Calculated properties

When Zn2SnO4 (P4122) with Ta at 3.1×10²¹ cm⁻³ on 25% of Sn sites (periodically repeated neutral dopants, lattice constants fixed at the undoped r2SCAN values, no SOC) is calculated with r2SCAN (remark: not checked against measurements), the Bloch spectral weight of the unfolded band at the Fermi level E_F is 61 %, the fraction of the band's weight on tantalum at the Fermi surface is 19 % and the contribution of the replaced host atom to the band at the Fermi surface before doping is 5.5 %. When ZnSe (space group F-43m) doped with Cu to 1.4×10²¹ cm⁻³ (6.25% substitution of Zn) (periodically repeated neutral dopants, lattice constants fixed at the undoped r2SCAN values, no SOC) is calculated with r2SCAN (remark: not checked against measurements; the band is ill-defined at some k-points), the Bloch spectral weight of the unfolded band at the Fermi level E_F is 56 %, the fraction of the band's weight on copper at the Fermi surface is 33 % and the contribution of the replaced host atom to the band at the Fermi surface before doping is 1.4 %. When Pmc21 MgZnO2 doped with 1.3×10^21 cm^-3 Sb on Zn sites (6.25% substitution) (long-range-ordered alloy, q = 0 dopant with periodic images, r2SCAN lattice of the undoped host, site point group m, no SOC) is calculated with LAK on r2SCAN geometries (remark: not checked against measurements; another form is close in energy, and other methods may prefer it), the Bloch spectral weight of the unfolded band at the Fermi level E_F is 64 %, the fraction of the band's weight on antimony at the Fermi surface is 15 % and the contribution of the replaced host atom to the band at the Fermi surface before doping is 2.0 %. When GaSb (space group F-43m) doped with Se to 1.1×10²¹ cm⁻³ (6.25% substitution of Sb) (neutral dopants in a periodic supercell, lattice constants fixed at the undoped r2SCAN+rVV10 values, without SOC) is calculated with HSE06 on r2SCAN geometries (remark: not checked against measurements), the Bloch spectral weight of the unfolded band at the Fermi level E_F is 61 %, the fraction of the band's weight on selenium at the Fermi surface is 7.0 % and the contribution of the replaced host atom to the band at the Fermi surface before doping is 3.3 %.